Calculations on the short-circuited Ru(0001)/Pca2_1-Hf₀.₅Zr₀.₅O₂(111)/Ru(0001) heterostructure (6 cation planes thick, ordered alloy, hcp Ru strained to fit the film, abrupt single-domain model, polarization counted from cubic fluorite, polarized from bottom to top, with one added O atom in the bottom electrode, one per 45 Å², neutral cell) with r2SCAN+rVV10 (remark: not checked against measurements) yield a distance from the added O to the nearest Ru (after relaxation) of 1.89 Å.